- zinc-blende InSb (F-43m), Hf on In's site: r²SCAN+rVV10 QTAIM charge of the Hf atom with the defect in the +1 charge state 1.62 e
- indium gallium oxide (amorphous, 1 In per 2 Ga), In atom (neighbours O at 2.07, 2.11, 2.12 and 2.35 Å; nearest metal Ga at 3.20 Å; 2.1 Å from the defect) at an O vacancy (charge +1; the missing O was bonded to 2 In and 1 Ga; nearest metals Ga at 1.9 Å, In at 2.1 Å, In at 2.7 Å, Ga at 3.5 Å and Ga at 3.5 Å): HSE06 on r²SCAN geometries (remark: a learned potential made the glass; this form is never the stable one in HSE06) atomic s spin population ρs in the PAW sphere 0.056 electrons, p contribution to the atom's net spin in its projector augmented-wave (PAW) sphere 0.056 electrons, on-site d spin population (PAW sphere) 0.007 electrons
- amorphous InGaZnO4 of low density (5.53 g/cm³), O atom (neighbours Ga at 1.81 Å (which has 4 O), Zn at 1.92 Å (4 O), In at 2.17 Å (4 O); 3.32 Å from the defect) at an O vacancy (charge 0; the missing O was bonded to 2 In and 1 Ga; nearest metals In at 1.5 Å, Ga at 1.7 Å, In at 2.5 Å, Zn at 3.2 Å and In at 3.5 Å): r2SCAN (remark: such values missed their lab check; a learned potential made the glass) NQCC C_Q for ¹⁷O 4.19 MHz, quadrupolar asymmetry 0.81
- sapphire (Al2O3), In_Al defect, charge +1, spin 1/2, about C1 symmetry, nucleus: Al with 6 O at 1.85 to 1.97 Å, 3.33 Å from the atom with the most spin: r²SCAN on HSE06 geometries (remark: the isotropic part lacks core polarization) ²⁷Al isotropic hyperfine coupling constant -9.34 MHz, ²⁷Al anisotropic hyperfine constant b (A∥ = a + 2b) 0.66 MHz
- B in place of one Ti atom 1.8 Å below the Si-terminated C54-TiSi2(111) surface, axes a < b < c, B relaxes off the site: rev-vdW-DF2 (remark: the clean surface is partly reconstructed; a host atom moved far off its site; metastable, as the impurity lies lower away from the site) B z-coordinate relative to the top atoms of the clean slab (positive towards vacuum) -0.99 angstrom, off-centre displacement of the boron atom 1.29 angstrom, minimum B–Si interatomic distance 1.99 angstrom, minimum B–Ti interatomic distance 2.20 angstrom, net charge on boron (Bader partitioning) -1.42 e, maximum atomic displacement d_max in the host 1.33 angstrom
- monoclinic (P21/c) HfO2 with Sn on 3.12% of the cation sites and uncompensated vacancies on 1.56% of the O sites, stress-free, one quasi-random Hf31SnO63 cell: r²SCAN+rVV10 (remark: not checked against measurements) relative energy with respect to the ferroelectric Pca2_1 phase -32.1 meV per formula unit
- V_O near the SiO2/4H-SiC interface, polar (0001) and (000-1) faces, 1.7 Å into the amorphous SiO2 from interface 2, the C face, (000-1), of 4H-SiC against SiO2, at a site bonded to 2 Si: HSE06 (remark: one site in one model; one charge is only metastable; this method missed its lab check) (-1/-2) charge transition level above the VBM of 4H-SiC 3.40 eV, depth of the -1/-2 charge transition level below the conduction band edge of 4H-SiC -0.26 eV, trap energy ET − EV for the -1/-2 transition, with respect to the a-SiO2 valence band 5.68 eV, (-1/-2) charge transition level below the CBM of amorphous SiO2 1.79 eV
- perovskite SrTiO3:Ca (3 Ca_Sr per 8 f.u.), one quasi-random cell, stress-free, space group Pm, pseudocubic axes a ≤ b ≤ c: PBEsol on r²SCAN+rVV10 geometries (remark: not checked against measurements) average calcium Born charge along a 2.46 e, average Born effective charge of Ca along the b axis 2.56 e, average Born effective charge of Ca along the c axis 2.48 e, average strontium Born charge along a 2.50 e, average Born effective charge of Sr along the b axis 2.53 e, average Born effective charge of Sr along the c axis 2.55 e
- CsCl-type LiHg, r2SCAN structure: r²SCAN with spin–orbit coupling + Boltzmann transport with a constant mean free path (remark: the same calculation in r2SCAN missed its lab check) apparent carrier conc. n_Hall at 295 K (from magnitude of avg. RH) 13.7 ×10²² cm⁻³, carrier Hall mobility normalised to a mean free path of 1 nm at 295 K 0.481 cm²/Vs
- diffusion of the pair of substitutional Al and a vacancy on Ti sites along the Σ5 (310)[001] symmetric tilt grain boundary in rock-salt TiN: RPBE (remark: not checked against measurements) activation energy for migration along [001] 2.82 eV, activation energy for migration along [1-30] 2.46 eV, minimum migration barrier over directions, relative to the bulk value -1.02 eV, migration barrier in the easiest direction minus the bulk's, plus the segregation energy -1.20 eV
- Ta2NiSe5 (Cmcm), r2SCAN structure, axes a < b < c: HSE06 (remark: without dispersion, so weakly bound layers or chains may lie too far apart; its Fermi surface is small, so slight doping could change this greatly) G/A (ballistic) across (111) 0.0696 ×10¹⁵ S/m²
- a-In–Ga–Zn–O with cation ratio In:Ga:Zn = 1:3:6, Zn atom (bonded to 4 O; 3.72 Å from the defect) at an O vacancy holding one H (charge -1; as H on metal; the missing O was bonded to 2 Ga and 2 Zn; nearest metals Ga at 1.8 Å, Ga at 2.2 Å, Zn at 2.4 Å, Zn at 2.6 Å and Zn at 2.9 Å): r2SCAN (remark: not checked against measurements; a learned potential made the glass; metals trap two of the electrons, and in HSE06 such forms are almost never as stable as charge +1; without the cell's charged background, about 0.2 eV higher per unit of positive charge; with the core hole its sign may differ) initial-state chemical shift of the Zn 1s binding energy from its mean in the defect-free film -0.36 eV, defect-induced initial-state shift in the Zn 1s binding energy of the same atom -0.46 eV
- WSi2 (I4/mmm), Li migration by the vacancy mechanism, on Si's site, paired with a vacancy of Si: RPBE on r²SCAN geometries (remark: the same calculation in r2SCAN missed its lab check; may not be converged with the cell's size) diffusion activation energy at constant vacancy concentration 0.80 eV
- clean cobalt (0001) surface, MoO2Cl2 adsorbed on a full inhibitor layer of ethanol (bound by EtOH → C2H5O* + ½ H2; 5.4 per nm²), less one molecule per cell,, 1.47 nm² cell: r²SCAN+rVV10 (remark: the reference layer relaxed to a lower form) d_min(Mo_molecule–Co_surface) 2.52 angstrom, precursor Mo height above the top non-hydrogen atom of the undisturbed layer -1.6 angstrom, net Bader charge on the adsorbed molecule -1.49 e
- gas-phase dissociative ionization e⁻ + Si(NMe2)2(NEtMe) → Si(NMe2)(NEtMe)⁺ + NMe2 + 2 e⁻: PBE0-D3(BJ)//ωB97X-D3(BJ) (remark: not checked against measurements) thermochemical reaction threshold ΔE(0 K) 9.24 eV
- adsorbate-free Cu(111), surface Cu atom (bonded to 9 Cu, and to Ru of the adsorbate; level with the adsorbate-free surface's top heavy atom) beside reacted tricarbonyl(1,3-cyclohexadiene)ruthenium (split into C8H8O2Ru (on Cu) and CO (on Cu)), coverage 1.14 per nm²: r²SCAN ΔSCF on r²SCAN+rVV10 geometries (remark: its lab check passed, but had no case like this; other products may be lower) Cu 2p3/2 BE (vs. EF, one-point calibration to experiment) 932.64 eV, Cu 2p3/2 binding energy shift relative to the substrate peak -0.16 eV, initial-state contribution to the Cu 2p3/2 core-level shift relative to the substrate peak -0.16 eV, ΔBE_final(Cu 2p3/2) vs. substrate peak 0.00 eV
- electron-attachment-induced fragmentation of vapor-phase TaCl4Br into TaCl4⁻ and neutral Br: r²SCAN-D4//ωB97X-D3(BJ) (remark: not checked against measurements; a ground state's spin is unsure) thermochemical reaction threshold ΔE(0 K) 1.41 eV
- bare W(110), reaction HfCl4 → HfCl3* + Cl* at a full inhibitor layer of butanethiol (bound by BuSH → C4H9* + S* + ½ H2; 2.7 per nm²), less one molecule per cell,, 1.48 nm² cell, gas at 10 Pa: transition-state theory on optB88-vdW//r²SCAN+rVV10 (remark: not checked against measurements; an unconfirmed saddle; with estimated vibrations) log10 of the rate constant of the reverse reaction in s⁻¹ at 250 °C 10.1, log10 of the reactive sticking probability at 250 °C 0.0
- B3 AlP, Si_Al defect, charge +1, no free-carrier scattering, 1e20 defects/cm³: PBEsol (partly with r²SCAN force constants) + T-matrix and Boltzmann transport (remark: the same calculation in r2SCAN missed its lab check on dopants that give free carriers) lattice thermal conductivity κL at room temperature in the mass-only approximation for defect scattering 82.6 W m-1 K-1
- monoclinic (P21/c) Hf0.5Zr0.5O2 with Te on 12.5% of the cation sites, stress-free, one quasi-random Hf14Zr14Te4O64 cell: r2SCAN (remark: not checked against measurements) relative energy with respect to the ferroelectric Pca2_1 phase -54.0 meV per formula unit
- gaseous GaMe(GeH3), name: (germyl)(methyl)gallium: ωB97M-V//ωB97X-D3(BJ) (remark: not checked against measurements) adiabatic electron affinity (EA_a) 1.61 eV
- NH3 adsorbed on Mo(321) with an F precoverage of 7.2 nm⁻², 1.11 nm² cell: RPBE//rev-vdW-DF2 (remark: the same calculation in rev-vdW-DF2 missed its lab check on clean surfaces) binding energy to the surface (negative if bound) -0.84 eV, change in adsorption energy relative to the clean surface (positive = weaker binding) -0.08 eV
- the gas-phase reaction BH2OH → BHO + H2: transition-state theory on r²SCAN-D4//PBE0-D3(BJ) with Lindemann falloff (remark: the same calculation in ωB97M-V missed its lab check on main-group rates) log10 of the rate constant in s⁻¹ at 300 °C in 100 Pa of N2 -8.2
- HfZrO4 (Pc), vacancy of O next to a vacancy of O, polar orthorhombic phase, Hf and Zr in alternate (001) planes, charge +1, spin 1/2, on the O site with 1 Hf and 2 Zr at a mean 2.11 Å and the O site with 2 Hf and 2 Zr at a mean 2.19 Å, about C1 symmetry, nucleus: O with 2 Zr at 2.14 to 2.15 Å and 2 Hf at 2.15 to 2.29 Å, 2.14 Å from the atom with the most spin: HSE06 l = 1 component of the spin population in the atom's PAW sphere 0.008 electrons
- Ru (P63/mmc), isolated 2.99 nm thick (0001) slab, 14 atomic layers, with 7.9 N atoms/nm² adsorbed in an ordered layer on the top face, 300 K, current along [11-20], by projection on atomic spheres: r2SCAN fraction of the ballistic conductance carried by layer 6 from the top 7.2 %, fraction of the ballistic conductance carried by layer 7 from the top 7.3 %, fraction of the ballistic conductance carried by layer 8 from the top 7.2 %, fraction of the ballistic conductance carried by layer 9 from the top 6.9 %, fraction of the ballistic conductance carried by layer 10 from the top 7.3 %, fraction of the ballistic conductance carried by layer 11 from the top 7.0 %
- the gas-phase dissociative ionization e⁻ + OsOF2 → OsF2 + O⁺ + 2 e⁻: B2GP-PLYP-D3(BJ)//ωB97X-D3(BJ) (remark: not checked against measurements) thermochemical reaction threshold ΔE(0 K) 19.47 eV
- aqueous [Si(C4H4O5)(OH)3]⁻, trigonal bipyramidal, singlet, ligand bound by 1 alcohol O and 1 carboxyl O, protonated at carboxyl O; ligand, in any protonation state: L-malate: B3LYP-D4/C-PCM with 12 explicit outer waters mean bond length from Si to the ligand's alcohol O 1.696 Å, average Si–O(carboxyl) bond length 1.875 angstrom, ⟨r(Si–OOH)⟩ 1.695 angstrom, no. of H-bonds donated to outer H₂O 3, H-bond count with outer waters (solute as acceptor) 8
- Te_S defect in a free-standing GaS monolayer: HSE06 (remark: the defect holds the carrier little better than the perfect sheet does; such values missed their lab check) transition level ε(0/1+) measured from the VBM -0.26 eV, transition level ε(0/1+) measured down from the CBM 3.49 eV, defect level ε(+1/0) with respect to the vacuum level -7.03 eV, transition level ε(2−/0) measured from the VBM 3.87 eV, transition level ε(2−/0) measured down from the CBM -0.63 eV, defect level ε(0/-2) with respect to the vacuum level -2.90 eV
- a-In–Ga–Zn–O with cation ratio In:Ga:Zn = 2:1:1, O atom (bonded to 3 In and 1 Zn at 1.97 to 2.37 Å), defect-free, quenched sample 3: r2SCAN (remark: such values missed their lab check; a learned potential made the glass) NQCC C_Q for ¹⁷O 2.43 MHz, quadrupolar asymmetry 0.75
- gas-phase reaction GaH2(OEt) → GaH(OEt) + H: CCSD(T)//PBE0-D3(BJ) (remark: not checked against measurements) bond-breaking enthalpy at 298 K 338.1 kJ mol⁻¹
- CH2N(a) → CH2(a) + N(a) on the Ir(111) facet: harmonic transition-state theory on r²SCAN+rVV10//rev-vdW-DF2 (remark: the same calculation in rev-vdW-DF2 missed its lab check on barriers) log10 of the forward rate coefficient in s⁻¹ at 200 °C -4.3, log10 of the forward rate coefficient in s⁻¹ at 300 °C -1.1, log10 of the forward rate coefficient in s⁻¹ at 400 °C 1.1, common logarithm of the rate constant of the back reaction in s⁻¹ per site, at 300 °C and unit coverages -1.2
- gaseous Ta(SiH3)F4, name: tetrafluoro(silyl)tantalum: ωB97X-D3(BJ) ZPE correction 0.917 eV